Simulation summary

Formula, System, Theory, Remark, Result
MoCp(CO)2(NO)/purge/HCOOH/purge sequence for thermal ALD of Mo on Mo(111), "doses: 10 Pa for 2 s then 100 Pa for 10 s, with 5 s purges", a mean-field microkinetic model on r2SCAN+rVV10//rev-vdW-DF2 (worse than guessing on published processes), "this model missed its lab check; the precursor already loosens a ligand as it lands; the model has no sink for the precursor's carbon, so any that stays limits growth; saturation is unsure, as dense layers rebuild the surface; no growth of Mo, with solid MoO2 favoured; that may be false, as this functional puts deposition too far uphill", net growth per cycle of molybdenum at a deposition temperature of 200 °C 0.039 atoms/nm²
"MoSi2 deposited by thermal ALD (MoCl5 pulse, then SiH3N(CH3)2 pulse) on Mo/Si-terminated tetragonal MoSi2(110)", "doses: 10 Pa for 2 s then 100 Pa for 10 s, with 5 s purges", a mean-field microkinetic model on RPBE//rev-vdW-DF2 (worse than guessing on published processes), "this model missed its lab check; some by-products' volatility is assumed; saturation is unsure, as dense layers rebuild the surface; etching, with solid C favoured; that may be false, as this functional puts deposition too far uphill; the amount may depend on the film's assumed reach; etching may be this functional's error", net growth per cycle of molybdenum at a deposition temperature of 400 °C -0.66 atoms/nm²; net growth per cycle of silicon at a deposition temperature of 400 °C -1.3 atoms/nm²
"thermal ALD of Mo2N on Mo/N-terminated β-Mo2N(001) from Mo(C6H6)2, then (CH3)3CNH2", "doses: 10 Pa for 2 s then 100 Pa for 10 s, with 5 s purges", a mean-field microkinetic model on RPBE//rev-vdW-DF2 (worse than guessing on published processes), "this model missed its lab check; the model lacks some of a nitride's states, so a lack of growth may be false; the model has no sink for the precursor's carbon, so any that stays limits growth; no growth of Mo2N, with solid Mo2C favoured; that may be false, as this functional puts deposition too far uphill", net growth per cycle of molybdenum at a deposition temperature of 400 °C 0.00 atoms/nm²; net growth per cycle of nitrogen at a deposition temperature of 400 °C 0.00 atoms/nm²
"thermal ALD of Mo5Si3 on Si-terminated Mo5Si3(110) from Mo(N(CH3)2)4, then SiH4, then H2", "doses: 10 Pa for 2 s then 100 Pa for 10 s then 100 Pa for 10 s, with 5 s purges", a mean-field microkinetic model on r2SCAN+rVV10//rev-vdW-DF2 (worse than guessing on published processes), "this model missed its lab check; growth from the precursor alone may be false; the model has no sink for the precursor's carbon, so any that stays limits growth; self-limited growth, off the film's composition, with solid Si3N4 favoured; the precursor alone deposits more if its residues can form a compound; growth that counts as self-limited may still rise with the dose", net growth per cycle of molybdenum at a deposition temperature of 300 °C 2.0 atoms/nm²; net growth per cycle of silicon at a deposition temperature of 300 °C 4.0 atoms/nm²